Simulation summary

At the GFN1-xTB (tight binding) level, 4H-CSi (biaxial ε∥ = -0.8%, (0001) plane) shows an elastic strain energy of 2.252 meV/atom and an average in-plane normal stress (+ tensile, − compressive) of -4.035 GPa.

At the BKS (force field) level, high quartz (O2Si) (biaxial ε∥ = -1%, (0001) plane) shows an elastic strain energy of 1.359 meV/atom and an average in-plane normal stress (+ tensile, − compressive) of -1.577 GPa.